DFT results

compound  space group  case  theory  result
hexagonal rhenium diboride  -  -  DFT-r2SCAN  N(E) within ~0.2 eV of EF 0.202 states/eV per atom
WHfSi  I4mm, tetragonal  -  DFT-r2SCAN  N(E) within ~0.2 eV of EF 0.371 states/eV per atom; mean carrier speed at the Fermi energy 4.481 10⁵ m/s; direction-averaged Drude plasma frequency 3.628 eV; intraband plasma energy for polarisation parallel to the basal plane 3.613 eV; c-axis unscreened plasma energy 3.657 eV; bulk resistivity × MFP, directional mean 21.05 10⁻¹⁶ Ω m²
NbTaVC2  R3m, rhombohedral  -  DFT-PBEsol  N(E) within ~0.2 eV of EF 0.391 states/eV per atom; direction-averaged Drude plasma frequency 4.832 eV; intraband plasma energy for polarisation parallel to the basal plane 4.632 eV; c-axis unscreened plasma energy 5.208 eV; bulk resistivity × MFP, directional mean 12.27 10⁻¹⁶ Ω m²; basal-plane resistivity scaling figure of merit (ρ0λ) 13.10 10⁻¹⁶ Ω m²
rock-salt scandium mononitride  Fm-3m, cubic  +2.25% isotropic strain within the (001) plane  PW91  N(E) within ~0.2 eV of EF 0.019 states/eV per atom; energy relative to the unstrained structure 14.13 meV/atom; average in-plane stress (σxx + σyy)/2 (tensile > 0) 8.536 GPa